optB86b-vdW on r2SCAN geometries run on cubic HfC (hafnium carbide) in Fm-3m, No. 225, palladium diffusing by the vacancy mechanism, on C's site, paired with a vacancy of C, rich limits set by the pure elements or spontaneous vacancies, ignoring other compounds (remark: the same calculation in r2SCAN missed its lab check; diffusion in real samples may be far faster) finished: activation energy for diffusion including vacancy formation in the hafnium-rich limit = 3.44 eV, activation energy for diffusion including vacancy formation in the carbon-rich limit = 4.86 eV
optB86b-vdW on r2SCAN geometries run on hexagonal Hf (hafnium) in P6_3/mmc, No. 194, yttrium diffusing by the vacancy mechanism, on Hf's site, paired with a vacancy of Hf (remark: the same calculation in r2SCAN missed its lab check on differences between solutes) finished: activation energy for diffusion including vacancy formation, thermal equilibrium vacancies = 3.13 eV, activation energy of diffusion at a fixed vacancy concentration = 0.81 eV
PBEsol on r2SCAN geometries run on hexagonal Ta2AlC in P6_3/mmc, No. 194, silver diffusing by the vacancy mechanism, on Al's site, paired with a vacancy of Al (remark: the same calculation in r2SCAN missed its lab check; diffusion in real samples may be far faster) finished: Q with thermal equilibrium vacancies (relative to bulk Al) = 3.80 eV
r²SCAN run on TiC in Fm-3m, Bi migration by the vacancy mechanism, on Ti's site, paired with a vacancy of Ti, rich limits set by the pure elements or spontaneous vacancies, ignoring other compounds (remark: this method missed its lab check; a lower path may be missing; diffusion in real samples may be far faster) finished: activation energy for diffusion including vacancy formation in the titanium-rich limit = 7.56 eV, activation energy for diffusion including vacancy formation in the carbon-rich limit = 6.76 eV
optB86b-vdW on r2SCAN geometries run on hexagonal Ti2AlN in P6_3/mmc, No. 194, rhenium diffusing by the vacancy mechanism, on Al's site, paired with a vacancy of Al (remark: the same calculation in r2SCAN missed its lab check; diffusion in real samples may be far faster) finished: Q with thermal equilibrium vacancies (relative to bulk Al) = 4.14 eV
PBEsol on r2SCAN geometries run on orthorhombic IrSi (iridium monosilicide) in Pnma, No. 62, copper diffusing by the vacancy mechanism, on Ir's site, paired with a vacancy of Ir, axes b < a < c, rich limits set by the pure elements or spontaneous vacancies, ignoring other compounds (remark: the same calculation in r2SCAN missed its lab check; an upper bound; diffusion in real samples may be far faster) finished: activation energy for diffusion including vacancy formation in the iridium-rich limit = 4.90 eV, activation energy for diffusion including vacancy formation in the silicon-rich limit = 3.44 eV
PBEsol on r2SCAN geometries run on orthorhombic Mo2C (dimolybdenum carbide) in Pbcn, No. 60, osmium diffusing by the vacancy mechanism, on Mo's site, paired with a vacancy of Mo, axes a < c < b, rich limits set by the pure elements or spontaneous vacancies, ignoring other compounds (remark: the same calculation in r2SCAN missed its lab check; diffusion in real samples may be far faster) finished: activation energy for diffusion including vacancy formation in the molybdenum-rich limit = 5.42 eV, activation energy for diffusion including vacancy formation in the carbon-rich limit = 5.12 eV
r²SCAN run on NbN in P-6m2, Ni migration by the vacancy mechanism, on Nb's site, paired with a vacancy of Nb, rich limits set by the pure elements or spontaneous vacancies, ignoring other compounds (remark: this method missed its lab check; diffusion in real samples may be far faster) finished: activation energy for diffusion including vacancy formation in the niobium-rich limit = 5.52 eV, activation energy for diffusion including vacancy formation in the nitrogen-rich limit = 2.86 eV
r²SCAN run on PtAl2 in Fm-3m, Y migration by the vacancy mechanism, on Al's site, paired with a vacancy of Al, rich limits set by the pure elements or spontaneous vacancies, ignoring other compounds (remark: this method missed its lab check; may not be converged with the cell's size; diffusion in real samples may be far faster) finished: activation energy for diffusion including vacancy formation in the platinum-rich limit = 1.42 eV, activation energy for diffusion including vacancy formation in the aluminum-rich limit = 2.87 eV
RPBE on r2SCAN geometries run on cubic TaC (tantalum carbide) in Fm-3m, No. 225, gallium diffusing by the vacancy mechanism, on C's site, paired with a vacancy of C, rich limits set by the pure elements or spontaneous vacancies, ignoring other compounds (remark: the same calculation in r2SCAN missed its lab check; diffusion in real samples may be far faster) finished: activation energy for diffusion including vacancy formation in the tantalum-rich limit = 3.14 eV, activation energy for diffusion including vacancy formation in the carbon-rich limit = 3.55 eV
RPBE on r2SCAN geometries run on tetragonal TiTaN2 in I4_1/amd, No. 141, V_N-mediated Cd_N diffusion, an ordered alloy (remark: the same calculation in r2SCAN missed its lab check; diffusion in real samples may be far faster) finished: Q with thermal equilibrium vacancies (relative to N2) = 3.20 eV
r²SCAN run on Zr in P63/mmc, In migration by the vacancy mechanism, on Zr's site, paired with a vacancy of Zr (remark: this method missed its lab check on differences between solutes) finished: activation energy for diffusion including vacancy formation, thermal equilibrium vacancies = 3.08 eV, activation energy of diffusion at a fixed vacancy concentration = 0.78 eV
optB86b-vdW on r2SCAN geometries run on hexagonal TaN (tantalum nitride) in P-6m2, No. 187, manganese diffusing by the vacancy mechanism, on N's site, paired with a vacancy of N, rich limits set by the pure elements or spontaneous vacancies, ignoring other compounds (remark: the same calculation in r2SCAN missed its lab check; diffusion in real samples may be far faster) finished: activation energy for diffusion including vacancy formation in the tantalum-rich limit = 5.29 eV, activation energy for diffusion including vacancy formation in the nitrogen-rich limit = 7.96 eV
PBEsol on r2SCAN geometries run on hexagonal MoC (molybdenum monocarbide) in P-6m2, No. 187, yttrium diffusing by the vacancy mechanism, on Mo's site, paired with a vacancy of Mo, rich limits set by the pure elements or spontaneous vacancies, ignoring other compounds (remark: the same calculation in r2SCAN missed its lab check; diffusion in real samples may be far faster) finished: activation energy for diffusion including vacancy formation in the molybdenum-rich limit = 8.71 eV, activation energy for diffusion including vacancy formation in the carbon-rich limit = 8.26 eV
RPBE on r2SCAN geometries run on hexagonal Ti (titanium) in P6_3/mmc, No. 194, iron diffusing by the vacancy mechanism, on Ti's site, paired with a vacancy of Ti (remark: the same calculation in r2SCAN missed its lab check on differences between solutes; a lower path may be missing) finished: activation energy for diffusion including vacancy formation, thermal equilibrium vacancies = 2.65 eV, activation energy of diffusion at a fixed vacancy concentration = 0.56 eV
RPBE on r2SCAN geometries run on VN in P-6m2, Ge migration by the vacancy mechanism, on V's site, paired with a vacancy of V, rich limits set by the pure elements or spontaneous vacancies, ignoring other compounds (remark: the same calculation in r2SCAN missed its lab check; a structure wasn't relaxed in its final electronic state; diffusion in real samples may be far faster) finished: activation energy for diffusion including vacancy formation in the vanadium-rich limit = 6.16 eV, activation energy for diffusion including vacancy formation in the nitrogen-rich limit = 4.22 eV
RPBE on r2SCAN geometries run on cubic HfN (hafnium nitride) in Fm-3m, No. 225, cadmium diffusing by the vacancy mechanism, on Hf's site, paired with a vacancy of Hf, rich limits set by the pure elements or spontaneous vacancies, ignoring other compounds (remark: the same calculation in r2SCAN missed its lab check; diffusion in real samples may be far faster) finished: activation energy for diffusion including vacancy formation in the hafnium-rich limit = 4.72 eV, activation energy for diffusion including vacancy formation in the nitrogen-rich limit = 3.95 eV
PBEsol on r2SCAN geometries run on tetragonal CuAl2 (copper dialuminide) in I4/mcm, No. 140, potassium diffusing by the vacancy mechanism, on Al's site, paired with a vacancy of Al, rich limits set by the pure elements or spontaneous vacancies, ignoring other compounds (remark: the same calculation in r2SCAN missed its lab check; diffusion in real samples may be far faster) finished: activation energy for diffusion including vacancy formation in the copper-rich limit = 1.82 eV, activation energy for diffusion including vacancy formation in the aluminum-rich limit = 2.08 eV
r²SCAN run on trigonal V2N (divanadium nitride) in P-31m, No. 162, lithium diffusing by the vacancy mechanism, on V's site, paired with a vacancy of V, rich limits set by the pure elements or spontaneous vacancies, ignoring other compounds (remark: this method missed its lab check; a structure wasn't relaxed in its final electronic state; diffusion in real samples may be far faster) finished: activation energy for diffusion including vacancy formation in the vanadium-rich limit = 5.21 eV, activation energy for diffusion including vacancy formation in the nitrogen-rich limit = 3.57 eV
r²SCAN run on NiAl in Pm-3m, Os migration by the vacancy mechanism, on Ni's site, paired with a vacancy of Ni, rich limits set by the pure elements or spontaneous vacancies, ignoring other compounds (remark: this method missed its lab check; diffusion in real samples may be far faster) finished: activation energy for diffusion including vacancy formation in the nickel-rich limit = 4.98 eV, activation energy for diffusion including vacancy formation in the aluminum-rich limit = 3.92 eV
PBEsol on r2SCAN geometries run on hexagonal NbSi2 (niobium disilicide) in P6_222, No. 180, lanthanum diffusing by the vacancy mechanism, on Si's site, paired with a vacancy of Si, rich limits set by the pure elements or spontaneous vacancies, ignoring other compounds (remark: the same calculation in r2SCAN missed its lab check; diffusion in real samples may be far faster) finished: activation energy for diffusion including vacancy formation in the niobium-rich limit = 1.58 eV, activation energy for diffusion including vacancy formation in the silicon-rich limit = 2.57 eV
r²SCAN run on hexagonal Ti3SiC2 (titanium silicon carbide) in P6_3/mmc, No. 194, niobium diffusing by the vacancy mechanism, on Si's site, paired with a vacancy of Si (remark: this method missed its lab check; diffusion in real samples may be far faster) finished: Q with thermal equilibrium vacancies (relative to bulk Si) = 3.23 eV
r²SCAN run on cubic W (tungsten) in Pm-3n, No. 223, lanthanum diffusing by the vacancy mechanism, on W's site, paired with a vacancy of W (remark: this method missed its lab check on differences between solutes) finished: activation energy for diffusion including vacancy formation, thermal equilibrium vacancies = 5.33 eV, activation energy of diffusion at a fixed vacancy concentration = 1.56 eV
r²SCAN run on Ti2N in P42/mnm, Y migration by the vacancy mechanism, on Ti's site, paired with a vacancy of Ti, rich limits set by the pure elements or spontaneous vacancies, ignoring other compounds (remark: this method missed its lab check; diffusion in real samples may be far faster) finished: activation energy for diffusion including vacancy formation in the titanium-rich limit = 5.96 eV, activation energy for diffusion including vacancy formation in the nitrogen-rich limit = 3.76 eV